## elementary step CH2C(CH)CH2* + * → CH2C(C)CH2* + H* on RuAl(100) with Al termination
rev-vdW-DF2 results
remark: the barrier may be too low, as DFT didn't follow the whole path
C-H bond length in the transition state (breaking bond): 2.03 Å
ν‡ (magnitude of the imaginary frequency, fixed slab): 504 cm-1
transition-state net Bader charge of the adsorbate: -2.67 e
zero-point energy correction to the forward activation energy: -0.13 eV

## CH3CH(CH2)NC(CH3)NCH(CH3)CH3* → CH3CH(CH)NC(CH3)NCH(CH3)CH3* + H* on Co(0001)
rev-vdW-DF2 results
C-H bond length in the transition state (breaking bond): 1.70 Å
ν‡ (magnitude of the imaginary frequency, fixed slab): 800 cm-1
transition-state net Bader charge of the adsorbate: -1.04 e
zero-point energy correction to the forward activation energy: -0.15 eV

## H loss from CH3CH2C* to give CH3CHC* and H* on the Si-terminated (10-11) facet of hexagonal-phase MoSi2
rev-vdW-DF2 results
C-H bond length in the transition state (breaking bond): 1.49 Å
ν‡ (magnitude of the imaginary frequency, fixed slab): 611 cm-1
transition-state net Bader charge of the adsorbate: -1.61 e
zero-point energy correction to the forward activation energy: -0.15 eV

## CH2CHCH2* → CH2CCH2* + H* on the Al-terminated θ-CuAl2(001) surface
rev-vdW-DF2 results
C-H bond length in the transition state (breaking bond): 1.62 Å
ν‡ (magnitude of the imaginary frequency, fixed slab): 751 cm-1
transition-state net Bader charge of the adsorbate: -2.25 e
zero-point energy correction to the forward activation energy: -0.16 eV

## cleavage of hydrogen from surface-bound CH3CH2C, with CH3CHC and H both staying adsorbed, on C54-TiSi2(111) terminated by silicon
rev-vdW-DF2 results
C-H bond length in the transition state (breaking bond): 1.61 Å
ν‡ (magnitude of the imaginary frequency, fixed slab): 864 cm-1
transition-state net Bader charge of the adsorbate: -1.84 e
zero-point energy correction to the forward activation energy: -0.13 eV

## the reaction CH2CH* + O* → C2H2* + OH* on Rh(211)
rev-vdW-DF2 results
C-H bond length in the transition state (breaking bond): 1.36 Å
hydrogen-oxygen distance in the activated complex (bond being formed): 1.28 Å
ν‡ (magnitude of the imaginary frequency, fixed slab): 1551 cm-1
transition-state net Bader charge of the adsorbate: -0.82 e
zero-point energy correction to the forward activation energy: -0.17 eV

## CH2CH(CH2)O* → CH2CH(CH)O* + H* on Mo(111)
rev-vdW-DF2 results
C-H bond length in the transition state (breaking bond): 1.46 Å
ν‡ (magnitude of the imaginary frequency, fixed slab): 752 cm-1
transition-state net Bader charge of the adsorbate: -1.77 e
zero-point energy correction to the forward activation energy: -0.18 eV

## HCOO* → CO2* + H* on Ir(111)
rev-vdW-DF2 results
C-H bond length in the transition state (breaking bond): 1.39 Å
ν‡ (magnitude of the imaginary frequency, fixed slab): 422 cm-1
transition-state net Bader charge of the adsorbate: -0.58 e
zero-point energy correction to the forward activation energy: -0.18 eV

## CHCCHCCCH* → CHCCCHCC* + H* on Ru(10-11)
rev-vdW-DF2 results
C-H bond length in the transition state (breaking bond): 1.54 Å
ν‡ (magnitude of the imaginary frequency, fixed slab): 815 cm-1
transition-state net Bader charge of the adsorbate: -1.31 e
zero-point energy correction to the forward activation energy: -0.14 eV

## the reaction CH3NC(CH3)NCH* + O* → CH3NC(CH3)NC* + OH* on Cu(111)
rev-vdW-DF2 results
C-H bond length in the transition state (breaking bond): 1.34 Å
hydrogen-oxygen distance in the activated complex (bond being formed): 1.26 Å
ν‡ (magnitude of the imaginary frequency, fixed slab): 1378 cm-1
transition-state net Bader charge of the adsorbate: -0.98 e
zero-point energy correction to the forward activation energy: -0.15 eV

## reaction W((CH3)3CN)2(N(CH3)2)2* → W(CH3C(CH2)(CH3)N)((CH3)3CN)(N(CH3)2)2* + H* on Si-terminated tetragonal WSi2(112)
rev-vdW-DF2 results
C-H bond length in the transition state (breaking bond): 1.47 Å
ν‡ (magnitude of the imaginary frequency, fixed slab): 1297 cm-1
transition-state net Bader charge of the adsorbate: -0.98 e
zero-point energy correction to the forward activation energy: -0.20 eV

## the reaction CHNC(CH3)NC* + O* → CNC(CH3)NC* + OH* on Ni(111)
rev-vdW-DF2 results
C-H bond length in the transition state (breaking bond): 1.38 Å
hydrogen-oxygen distance in the activated complex (bond being formed): 1.41 Å
ν‡ (magnitude of the imaginary frequency, fixed slab): 1351 cm-1
transition-state net Bader charge of the adsorbate: -1.39 e
zero-point energy correction to the forward activation energy: -0.18 eV